| Compound | Space group | Case | Method | Result |
|---|---|---|---|---|
| B1 yttrium monobismuthide (111) | - | outermost layer half a plane of Y, subsurface Bi | r2SCAN+rVV10 | outward displacement of the outermost Y atoms relative to the slab centre -0.60 Å |
| MoNiP2 | P63/mmc | (10-10) surface, ending in P over MoNi | r2SCAN | outward displacement of the outermost P atoms relative to the slab centre 0.04 Å |
| CoAl2O4 | Fd-3m | (100) surface, ending in half a plane of Co over 2 O | r2SCAN+U | outward displacement of the outermost Co atoms relative to the slab centre -0.60 Å |
| Ba3BiN | P63/mmc | (11-20) surface, ending in Ba over BaBiN | r2SCAN+rVV10 | outward displacement of the outermost Ba atoms relative to the slab centre -0.24 Å |
| AlLaBa2Se5 (010) | Cmc2_1 | outermost layer Se, subsurface Se | r2SCAN+rVV10 | outward displacement of the outermost Se atoms relative to the slab centre -0.10 Å |
| Tb2Ba3O5Cl2 (001) | I4/mmm | outermost layer Cl, subsurface Ba | r2SCAN | outward displacement of the outermost Cl atoms relative to the slab centre 0.00 Å |
| C6H6Cl2FeN2S2 (001) | C2/c | outermost layer S, subsurface H | r2SCAN+rVV10 | outward displacement of the outermost S atoms relative to the slab centre 0.05 Å |
| V3Sn | Cmcm | (001) surface, ending in V3Sn over V3Sn | r2SCAN | outward displacement of the outermost V atoms relative to the slab centre -0.08 Å; outward displacement of the outermost Sn atoms relative to the slab centre 0.24 Å |
| ThZn4 | I4/mmm | (101) surface, ending in Zn over Zn and Th | r2SCAN | outward displacement of the outermost Zn atoms relative to the slab centre -0.01 Å |
| Rh5LaSi2 (103) | Immm | outermost layer Si, subsurface 2 Rh | r2SCAN | outward displacement of the outermost Si atoms relative to the slab centre -0.17 Å |
| L12 Pd3La (111) | Pm-3m | outermost layer Pd3La, subsurface Pd3La | r2SCAN | outward displacement of the outermost La atoms relative to the slab centre 0.15 Å; outward displacement of the outermost Pd atoms relative to the slab centre -0.12 Å |
| RuMg2Er2 (103) | I4/mmm | outermost layer half a plane of Ru, subsurface Er | r2SCAN | outward displacement of the outermost Ru atoms relative to the slab centre -0.52 Å |
| UMn2 | Fd-3m | (100) surface, ending in half a plane of Mn over U | r2SCAN | outward displacement of the outermost Mn atoms relative to the slab centre -0.92 Å |
| yttrium oxyorthogermanate (20-1) | C2/c | outermost layer O, subsurface O | r2SCAN | outward displacement of the outermost O atoms relative to the slab centre -0.43 Å |
| MoSi2-type ZnTi2 (101) | I4/mmm | outermost layer half a plane of Zn, subsurface Ti | r2SCAN | outward displacement of the outermost Zn atoms relative to the slab centre -0.03 Å |
| GaMnCa2O5 (010) | Ima2 | outermost layer half a plane of O, subsurface O | r2SCAN | outward displacement of the outermost O atoms relative to the slab centre -0.35 Å |